First-principles data

compound & symmetry & case & theory & calculated electronic band gap [eV] \\
\hline
yavapaiite-type BaMoO$_8$P$_2$ & - & under biaxial strain of +0.8% in the (001) plane & GGA-PBEsol & 0.00 \\
C$_2$N$_3$Nb$_3$Ta$_2$ & Amm2 & under biaxial strain of +2% in the (001) plane & WC & 0.00 \\